Calculated properties

## ZrCo2BSi [I4mm], C substituting for B, 1 in 5
r²SCAN results
remark: doubtful: the average over energy may be far from the value at the Fermi level itself, and can even change the other way
density of states within about 0.4 eV of the Fermi energy: 0.467 states/eV per atom

## Cs3RbHg2Sn2 [Pm], neutral Rb vacancy (V_{Rb}), supercell of 32 atoms
CAM-B3LYP results
remark: doubtful
theoretical maximum bandgap in the neighbourhood of the Fermi energy: 2.191 eV
theoretical occupied-unoccupied gap: 2.191 eV

## Cu2Al2TeSeS2 [P1]
HSE12 results
remark: doubtful: it includes the strain energy of another functional's geometry
ΔH_mix relative to CuAlSeS (P-4) and CuAlTeS (P-4): 6.508 meV per atom

## V15SiAl8C8 [P3m1]
SOGGA11 results
density of states within about 0.4 eV of the Fermi energy: 0.564 states/eV per atom

## Ba2SrMgO [P4/mmm]
HSE results
density of states within about 0.4 eV of the Fermi energy: 0.657 states/eV per atom

## Sc2Se [P63/mmc], (10-11) surface, 8.9 Å film
HSE results
remark: doubtful: it includes the strain energy of another functional's geometry
surface energy per unit area: 0.90 J m⁻²

## CrIr [P4/mmm], (101) facet, t_film = 8.6 Å
GGA-PBEsol results
surface energy per unit area: 2.76 J m⁻²

## ZrRhCuIn [F-43m], (110) surface, 4.5 Å film
r²SCAN results
mean NN distance: 2.610 Å
z_max − z_min of the slab's atomic positions: 2.603 Å
minimum interatomic distance: 2.506 Å

## Ag3SiTe4 [I-42m], (100) facet, t_film = 15.4 Å
GGA-PBEsol results
theoretical band gap: 0.00 eV

## WCo5Pt6 [Cmmm], (010) surface, 5.7 Å film
EAM (force field) results
surface energy per unit area: 2.31 J m⁻²

## rhombohedral perovskite KNbO3, Pb substituting for Nb (Pb_{Nb}), 1 out of 7
AK13 results
total spin magnetic moment of the cell: 1.001 μB
highest spin moment of any atom: 0.094 μB

## Ba2Mg3Al [R-3m], neutral Mg vacancy (V_{Mg}), supercell of 24 atoms
MS1 results
density of states within about 0.4 eV of the Fermi energy: 0.776 states/eV per atom

## La6PtZn5 [Cmmm]
r²SCAN results
density of states within about 0.4 eV of the Fermi energy: 0.786 states/eV per atom

## Ni5O8 [R-3m], neutral interstitial Cu (Cu_{i}), supercell of 26 atoms
GAM results
density of states within about 0.4 eV of the Fermi energy: 0.553 states/eV per atom
spin polarisation of the electronic states near the Fermi level: 6.93 %
total spin magnetic moment of the cell: 6.247 μB
highest spin moment of any atom: 1.197 μB

## TaMo2Se2Te4 [P3m1], neutral Te vacancy (site 4 of 4), 36-atom cell
rev-vdW-DF2 results
density of states within about 0.4 eV of the Fermi energy: 0.480 states/eV per atom

## Na3TeH [P6_3/mmc], As substituting for Te (As_{Te}), 1 out of 6
M05-2X results
remark: doubtful: the run may have ended in a false, metastable or unconverged electronic or spin state
theoretical maximum bandgap in the neighbourhood of the Fermi energy: 2.619 eV
theoretical occupied-unoccupied gap: 0.000 eV

## ZrV2Ru3 [P4/mmm]
SevenNet-0 (machine-learned potential) results
lowest ω_opt(Γ) (< 0 if imaginary): 65.65 1/cm

## Ca3InN3 [P6_3/m]
HSE results
cell parameter a: 7.417 Å
c: 5.049 Å
density: 3.826 g/cm^3
mean NN distance: 2.229 Å
minimum interatomic distance: 2.094 Å

## NiAgF2 [R-3m], (11-20) facet, t_film = 7.3 Å
HISS results
remark: doubtful: this k-mesh is coarse for a metal
workfunction: 3.07 eV

## tolovkite (IrSbS), (001) facet, t_film = 15.1 Å
HSE results
theoretical band gap: 1.06 eV

## CoAu5 [P4/mmm]
EAM (force field) results
GH: 33.75 GPa
E_VRH: 95.03 GPa
C11: 229.4 GPa
C12: 132.1 GPa
C13: 159.8 GPa
C33: 186.4 GPa

## Cd2Hg3Te5 [Imm2], (100) facet, t_film = 9.2 Å
r²SCAN results
VBM depth below vacuum: 5.28 eV

## W4Se2STe5 [Cm]
PET-OMat-S (machine-learned potential) results
remark: doubtful: it includes the strain energy of another functional's geometry
ΔH_mix relative to W4Se3Te5 (Cm) and W4S3Te5 (Cm): 1.184 meV per atom

## TaPdZn2 [P4/mmm], (110) facet, t_film = 4.1 Å
r²SCAN results
mean NN distance: 2.613 Å
z_max − z_min of the slab's atomic positions: 2.125 Å
minimum interatomic distance: 2.582 Å

## YMnPdSi2, slab cut parallel to the (100) plane, ~8 Å thick, outermost Mn replaced by Re
DFT-LDA results
total magnetic moment per atom: 0.06 μB/atom

## Tl2HgGeTe4 [I-42m], (100) facet, t_film = 12.5 Å
GGA-PBEsol results
VBM depth below vacuum: 4.98 eV

## Ga2S2Te [I4_1md], As substituting for Te (As_{Te}), 1 out of 6
BEEF-vdW results
remark: doubtful: it includes the strain energy of another functional's geometry
ΔE_sub: 1.19 eV

## Ti2Pd2Ag [P4/mbm], (100) facet, t_film = 11.1 Å
r²SCAN results
density of states within about 0.2 eV of the Fermi energy: 1.156 states/eV per atom

## Y6Ge2SbSe3 [P-1], neutral Sb antisite on the Se site (Sb_{Se}) (site 1 of 2), supercell size: 36 atoms, reference: pure elements
GGA-PBEsol results
formation enthalpy: 1.78 eV

## Nb3VN4 [P3m1], (11-20) facet, t_film = 7.8 Å
r²SCAN results
workfunction: 3.81 eV

## Hf2Zr2N3 [P-1], S substituting for N (S_{N}) (next to 2 Hf and 4 Zr), 1 out of 12
HSE results
density of states within about 0.4 eV of the Fermi energy: 0.325 states/eV per atom

## InAu2Sb [P4/mmm], (110) surface, 11.2 Å film
r²SCAN+SOC results
remark: doubtful: it includes the strain energy of another functional's geometry
surface energy per unit area: 0.46 J m⁻²